Relaxed structures from a DFT study of Mo at the coincidence interface of Cu(111) with N-terminated TiN(111)

They can include metastable forms and reference structures, such as a clean host or a free molecule. Learned potentials proposed many of the starting structures, and made any amorphous part.

A slab (Cu83MoN36Ti27), relaxed in r2SCAN with the first 30 atoms held:
147
Lattice="7.5849 4.3791 0 -7.5849 4.3791 0 0 0 34.14" pbc="T T F"
Ti -0.851 1.46 12.562
Ti -3.37 2.925 12.562
Ti 1.687 2.925 12.562
Ti -5.908 4.39 12.562
Ti -0.851 4.39 12.562
Ti 4.206 4.39 12.562
Ti -3.38 5.839 12.562
Ti 1.677 5.839 12.562
Ti -0.842 7.304 12.562
N -5.062 2.925 13.506
N -0.005 2.925 13.506
N 5.052 2.925 13.506
N -0.005 0.006 13.638
N -2.534 1.465 13.649
N 2.523 1.465 13.649
N -2.534 4.385 13.638
N 2.523 4.385 13.638
N -0.005 5.844 13.649
Cu -1.256 0.756 15.253
Cu -2.558 2.927 15.253
Cu 2.499 2.927 15.253
Cu -6.316 5.093 15.253
Cu -3.784 5.134 15.253
Cu -1.259 5.093 15.253
Cu 1.273 5.135 15.253
Cu 3.798 5.093 15.253
Cu -0.029 7.306 15.253
Cu -5.062 2.925 15.401
Cu -0.005 2.925 15.401
Cu 5.052 2.925 15.401
N -0.005 0.006 6.502
N -2.534 1.465 6.501
N 2.523 1.465 6.502
N -5.062 2.925 6.501
N -0.005 2.925 6.502
N 5.051 2.925 6.502
N -2.534 4.385 6.502
N 2.523 4.385 6.501
N -0.005 5.845 6.501
Ti 0.837 1.466 7.309
Ti -1.691 2.925 7.309
Ti 3.366 2.925 7.309
Ti -4.219 4.385 7.31
Ti 0.838 4.385 7.309
Ti 5.894 4.385 7.309
Ti -1.691 5.845 7.309
Ti 3.366 5.845 7.309
Ti 0.838 7.304 7.309
N -0.848 1.465 8.846
N -3.375 2.925 8.846
N 1.681 2.925 8.846
N -5.905 4.385 8.846
N -0.848 4.385 8.846
N 4.208 4.385 8.846
N -3.377 5.844 8.846
N 1.68 5.844 8.846
N -0.847 7.304 8.846
Ti -0.005 0.005 9.992
Ti -2.533 1.465 9.992
Ti 2.523 1.464 9.992
Ti -5.061 2.924 9.994
Ti -0.005 2.924 9.993
Ti 5.052 2.924 9.993
Ti -2.533 4.384 9.992
Ti 2.524 4.384 9.991
Ti -0.005 5.844 9.992
N 0.838 1.465 11.236
N -1.69 2.924 11.236
N 3.366 2.925 11.236
N -4.219 4.384 11.236
N 0.838 4.384 11.236
N 5.894 4.384 11.236
N -1.69 5.844 11.236
N 3.366 5.844 11.236
N 0.838 7.303 11.236
Cu -0.006 0.009 17.308
Cu -2.533 4.385 17.308
Cu 2.524 4.388 17.308
Cu -1.28 2.199 17.353
Cu 1.264 2.185 17.355
Cu 3.773 2.2 17.352
Cu -5.053 4.399 17.353
Cu 0.001 4.398 17.354
Cu 5.058 4.397 17.354
Cu -1.262 6.566 17.354
Cu 1.247 6.575 17.353
Cu 3.792 6.566 17.355
Cu -2.53 1.472 19.42
Cu -0.006 1.466 19.411
Cu 2.524 1.47 19.424
Cu -6.329 3.659 19.403
Cu -3.793 3.661 19.41
Cu -1.272 3.662 19.411
Cu 1.264 3.661 19.405
Cu 3.784 3.663 19.41
Cu 6.32 3.661 19.41
Cu -2.538 5.846 19.404
Cu 2.522 5.844 19.41
Cu -0.006 5.85 19.424
Cu -1.26 0.746 21.483
Cu 1.264 0.738 21.474
Cu -5.055 2.929 21.474
Cu -2.525 2.937 21.482
Cu 0.001 2.935 21.473
Cu 2.527 2.936 21.48
Cu 5.053 2.938 21.474
Cu -3.795 5.125 21.483
Cu -1.27 5.128 21.474
Cu 1.265 5.122 21.48
Cu 3.795 5.126 21.474
Cu 0 7.311 21.483
Cu 0.001 0.009 23.542
Cu -3.786 2.208 23.541
Cu 1.263 2.196 23.542
Cu 3.789 2.208 23.548
Cu -5.058 4.387 23.54
Cu -2.534 4.4 23.542
Cu -0.009 4.4 23.542
Cu 2.536 4.399 23.543
Cu 5.062 4.4 23.541
Cu -1.272 6.588 23.54
Cu 1.264 6.581 23.548
Cu -1.26 2.208 23.551
Cu -0.024 1.445 25.618
Cu -2.529 1.477 25.607
Cu -6.321 3.666 25.605
Cu -3.792 3.665 25.598
Cu -1.303 3.662 25.618
Cu 3.83 3.663 25.617
Cu 6.32 3.668 25.598
Cu -5.033 5.824 25.614
Cu -2.528 5.856 25.605
Cu -0.016 5.892 25.614
Cu 2.544 5.89 25.617
Mo 1.263 3.665 25.726
Cu 1.264 0.751 27.65
Cu -2.552 2.918 27.661
Cu -5.06 2.965 27.659
Cu -3.768 5.115 27.657
Cu -1.262 5.125 27.65
Cu 3.788 5.124 27.654
Cu 6.293 5.116 27.661
Cu -2.506 7.299 27.659
Cu 0.002 7.344 27.657
Cu -0.035 2.917 27.762
Cu 2.561 2.916 27.76
Cu 1.262 5.165 27.759

A slab (Cu83MoN36Ti27, net moment 0.8 μB), relaxed in r2SCAN with the first 30 atoms held:
147
Lattice="7.5849 4.3791 0 -7.5849 4.3791 0 0 0 34.14" pbc="T T F"
Ti -0.851 1.46 12.562
Ti -3.37 2.925 12.562
Ti 1.687 2.925 12.562
Ti -5.908 4.39 12.562
Ti -0.851 4.39 12.562
Ti 4.206 4.39 12.562
Ti -3.38 5.839 12.562
Ti 1.677 5.839 12.562
Ti -0.842 7.304 12.562
N -5.062 2.925 13.506
N -0.005 2.925 13.506
N 5.052 2.925 13.506
N -0.005 0.006 13.638
N -2.534 1.465 13.649
N 2.523 1.465 13.649
N -2.534 4.385 13.638
N 2.523 4.385 13.638
N -0.005 5.844 13.649
Cu -1.256 0.756 15.253
Cu -2.558 2.927 15.253
Cu 2.499 2.927 15.253
Cu -6.316 5.093 15.253
Cu -3.784 5.134 15.253
Cu -1.259 5.093 15.253
Cu 1.273 5.135 15.253
Cu 3.798 5.093 15.253
Cu -0.029 7.306 15.253
Cu -5.062 2.925 15.401
Cu -0.005 2.925 15.401
Cu 5.052 2.925 15.401
Mo 1.682 2.925 5.463
N 2.497 1.512 6.333
N 0.049 2.924 6.332
N 2.498 4.338 6.333
N 0.017 0.041 6.517
N -2.538 1.473 6.484
N -5.051 2.925 6.485
N 5.011 2.925 6.517
N -2.538 4.376 6.484
N 0.017 5.809 6.517
Ti -1.697 2.925 7.343
Ti -4.214 4.377 7.346
Ti 5.891 4.392 7.314
Ti -1.694 5.837 7.314
Ti 3.371 5.851 7.346
Ti 0.847 7.304 7.315
Ti 0.79 1.383 7.554
Ti 3.463 2.925 7.556
Ti 0.791 4.467 7.554
N -0.856 1.471 8.793
N -3.374 2.925 8.764
N 1.682 2.925 8.824
N -5.895 4.382 8.794
N -0.856 4.38 8.794
N 4.208 4.396 8.794
N -3.377 5.834 8.794
N 1.69 5.847 8.794
N -0.847 7.304 8.822
Ti 2.515 1.479 10.044
Ti 0.013 2.925 10.042
Ti 5.056 2.924 10.006
Ti -2.519 4.408 9.969
Ti 2.515 4.37 10.044
Ti 7.578 4.38 10.005
Ti -0.006 5.848 10.005
Ti 5.066 5.821 9.969
Ti 2.497 7.304 9.972
N 0.835 1.46 11.247
N -1.698 2.924 11.223
N 3.371 2.924 11.246
N -4.214 4.377 11.223
N 0.835 4.389 11.246
N 5.892 4.39 11.245
N -1.692 5.839 11.245
N 3.372 5.851 11.223
N 0.843 7.304 11.246
Cu -0.005 0.009 17.307
Cu -2.533 4.388 17.306
Cu 2.523 4.388 17.307
Cu -3.792 2.188 17.353
Cu -1.282 2.198 17.352
Cu 1.265 2.188 17.354
Cu 3.776 2.199 17.354
Cu -5.055 4.399 17.352
Cu 0.003 4.399 17.353
Cu 5.058 4.399 17.353
Cu -1.263 6.567 17.353
Cu 1.247 6.578 17.352
Cu -2.534 1.473 19.422
Cu -0.006 1.468 19.408
Cu 2.524 1.473 19.424
Cu -6.328 3.666 19.406
Cu -3.791 3.665 19.406
Cu -1.27 3.664 19.406
Cu 1.266 3.663 19.41
Cu 3.784 3.665 19.41
Cu 6.321 3.662 19.406
Cu -2.534 5.847 19.408
Cu 2.523 5.847 19.408
Cu -0.003 5.852 19.422
Cu -1.268 0.744 21.475
Cu 1.26 0.748 21.48
Cu -5.058 2.94 21.466
Cu -2.53 2.937 21.476
Cu 0 2.934 21.472
Cu 2.527 2.937 21.486
Cu 5.054 2.935 21.472
Cu -3.792 5.127 21.481
Cu -1.264 5.124 21.475
Cu 1.265 5.126 21.481
Cu 3.788 5.125 21.481
Cu -0.002 7.317 21.476
Cu -0.004 0.021 23.538
Cu -3.796 2.213 23.536
Cu -1.264 2.206 23.536
Cu -5.057 4.407 23.54
Cu -2.525 4.401 23.538
Cu 0.008 4.395 23.541
Cu 5.05 4.395 23.541
Cu -1.264 6.585 23.536
Cu 1.268 6.592 23.537
Cu 1.266 2.212 23.551
Cu 3.791 2.212 23.552
Cu 2.528 4.397 23.553
Cu -2.527 1.48 25.586
Cu 0.01 1.488 25.597
Cu 2.53 1.506 25.636
Cu -6.317 3.674 25.587
Cu -3.794 3.674 25.588
Cu -1.259 3.673 25.588
Cu 1.287 3.661 25.638
Cu 3.774 3.661 25.636
Cu 6.319 3.673 25.587
Cu -2.536 5.866 25.598
Cu 0.002 5.859 25.587
Cu 2.529 5.852 25.598
Cu 1.251 0.733 27.608
Cu -1.267 0.751 27.634
Cu -5.057 2.946 27.636
Cu -2.528 2.942 27.642
Cu -0.023 2.941 27.608
Cu 5.08 2.941 27.608
Cu -3.779 5.112 27.61
Cu -1.262 5.13 27.636
Cu 1.254 5.154 27.609
Cu 3.803 5.153 27.607
Cu 0 7.321 27.642
